DFT results

Q: What does r2SCAN+rVV10+SOC give for PtSnTiSe6 [P312] (P = 3 GPa)?
A: The mean atomic volume is 22.3 A^3/atom.

Q: What does DFT (PBEsol) give for RuRhAl [Cmcm] (on the lattice of RuCoAl)?
A: The near-Fermi-level density of states (DOS, window half-width ≈ 0.2 eV) is 1.013 states/eV per atom.

Task: estimate the HSE06 hybrid DFT result for RhTaP [P-62m] (remark: doubtful: it includes the strain energy of another functional's geometry).
Answer: formation energy from the elements -1.00 eV per atom

Task: estimate the SevenNet-0 (machine-learned potential) result for Hg2Mg4Se2TeS3 [C2].
Answer: bulk elastic modulus 44 GPa

Task: estimate the r2SCAN meta-GGA result for ordered In0.5Al0.5P0.5As0.5 [Pmc21] (keeping the InAlPSb lattice).
Answer: mean distance to the closest neighbouring atom 2.551 angstrom and average of the 4 shortest interatomic distances from the As site 2.628 angstrom

Q: What does DFT (PBEsol) give for Sc2InN3 [Immm]?
A: The lowest optical-branch frequency at the BZ center (negative for an imaginary mode) is 135.3 1/cm, the average lattice thermal conductivity at 300 K is 13.90 W m-1 K-1 and the κ_l,avg (300 K, no isotope scattering) is 13.91 W m-1 K-1.

Q: What does PET-OMat-S (machine-learned potential) give for PdHfTe4 [P-3m1]?
A: The shear modulus (VRH average) is 12.83 GPa, the E_Hill is 32.52 GPa, the elastic stiffness constant C11 is 68.82 GPa, the elastic stiffness constant C12 is 22.32 GPa, the elastic stiffness constant C13 is 12.13 GPa and the elastic stiffness constant C33 is 20.34 GPa.

Q: What does DFT (PBEsol) give for NaBrF2 [P63/mmc] (at 12 GPa) (remark: doubtful)?
A: The ε_∞ (isotropic average) is 2.779 and the static refractive index n(0) averaged over directions is 1.667.

Task: estimate the SOGGA11 result for chalcopyrite CuBSe2 (remark: doubtful).
Answer: ε_∞ (isotropic average) 10.30 and static refractive index n(0) averaged over directions 3.209

Q: What does rVV10 give for GaBiTe3 [Cmc21]?
A: The mean atomic volume is 36.0 A^3/atom.

Task: estimate the DFT (PBEsol) result for HYSe2 [R3m].
Answer: lowest optical-branch frequency at the BZ center (negative for an imaginary mode) -1003 1/cm

Task: estimate the PET-OMat-S (machine-learned potential) result for Ru3NbSi2 [P4/mmm].
Answer: formation energy from the elements -0.51 eV per atom

Q: What does DFT-LDA give for GaSeF [R3m] (P = 6 GPa) (remark: without LO-TO splitting)?
A: The ω_max(Γ) is 606 1/cm.

Task: estimate the GFN1-xTB (tight binding) result for B2NP [I-42d] (-2.4% (001) biaxial strain).
Answer: energy difference ΔE with respect to the unstrained lattice 16.66 meV per atom and mean biaxial stress (tension positive) -13.26 GPa

Task: estimate the r2SCAN meta-GGA result for Al2ScCNO [R-3m] (uniaxial strain ε = -1.5% along [11-20]) (remark: without LO-TO splitting).
Answer: ω_max(Γ) 771 1/cm

Q: What does PET-MAD-S 1.6 (machine-learned potential) give for ordered Mg0.5Cd0.25Zn0.25Te0.5Se0.5 [Pmm2]?
A: The transverse sound velocity v_t of the polycrystalline aggregate is 2.001 km/s and the Debye characteristic temperature from elastic data is 216.5 K.

Task: estimate the r2SCAN meta-GGA result for Cu3Mg3S4Te2 [P3m1] (P = 2 GPa).
Answer: mean atomic volume 21.8 A^3/atom

Q: What does PET-OMat-S (machine-learned potential) give for RbBrF6 [R-3m] (-1.5% (10-10) biaxial strain)?
A: The mean atomic volume is 17.6 A^3/atom.

Q: What does PET-MAD-S 1.6 (machine-learned potential) give for Al5Ag3 [Pmm2] (remark: without LO-TO splitting)?
A: The ω_max(Γ) is 314 1/cm.

Task: estimate the PBEsol+DMFT result for TiGe [P63/mmc].
Answer: maximum long-time d-shell magnetic moment in the paramagnetic phase 0.088 Bohr magnetons, max. instantaneous d moment 1.560 Bohr magnetons and quasiparticle mass enhancement 1/Z 1.139

Task: estimate the AM05 result for HgBeS2 [Pmc21].
Answer: m_e* 0.19 m₀

Task: estimate the r2SCAN meta-GGA result for ordered Cd0.2Mg0.8S0.4Se0.6 [R3m].
Answer: m_e* 0.24 m₀

Q: What does r2SCAN meta-GGA give for Ni2CaAs2 [I4/mmm]?
A: The resistivity ρ at 300 K is 23.7 micro-ohm cm.

Task: estimate the r2SCAN+SOC result for Tl2FrCl3 [I4/mmm].
Answer: mean atomic volume 37.6 A^3/atom